Calculated properties

DFT-r2SCAN run on amorphous InGaZnO4, Zn atom (bonded to 4 O; 2.44 Å from the defect) at interstitial H (charge -1; as a hydroxyl; nearest metals Zn at 2.4 Å, Ga at 2.5 Å, Ga at 2.7 Å, Zn at 2.9 Å and Zn at 2.9 Å) (remark: not checked against measurements; a learned potential made the glass; it may ionize in a larger cell; metals trap two of the electrons, and in HSE06 such forms are almost never as stable as charge +1; without the cell's charged background, about 0.2 eV higher per unit of positive charge; with the core hole its sign may differ) finished: initial-state Zn 1s binding-energy shift (relative to its element's mean in the defect-free film) = 0.31 eV, initial-state Zn 1s binding-energy shift (relative to the same atom without the defect) = -0.13 eV
vdW-DF2 run on HfI4 over a complete fcc-hollow H adlayer on Co(0001), 1.19 intact molecules per nm² (remark: not checked against measurements) finished: adsorption energy (negative if bound) = -0.60 eV
PBEsol on HSE06 geometries run on aluminium nitride (AlN), As at the N position (As_N), charge +1, spin 1/2, about C3v symmetry, nucleus: Al with 4 N at 1.88 to 1.90 Å, 3.61 Å from the atom with the most spin, mean of 6 alike finished: quadrupole coupling eQVzz/h of ²⁷Al = -1.87 MHz, net spin on the atom (in its Voronoi cell) = 0.000 electrons
transition-state theory on optB88-vdW//r2SCAN+rVV10 run on a-SiO2 (4.1 OH/nm²), reaction [C11H19O2]* + Ru(EtCp)2 → EtCp* + [C11H19O2]Ru(EtCp)* (Ru(EtCp)2 = bis(ethylcyclopentadienyl)ruthenium) at a full inhibitor layer of 2,2,6,6-tetramethyl-3,5-heptanedione (enol) (bound by Hthd + OH* → C11H19O2* + H2O; 1.4 per nm²), less one molecule per cell,, surface cell area 1.45 nm², p = 10 Pa (remark: not checked against measurements; from a constrained structure, not a true saddle; one patch of a glass that a learned potential made; the slab has a lower form; with estimated vibrations) finished: log10 of the rate constant of the reaction from the adsorbed state in s⁻¹ (250 °C) = -48.3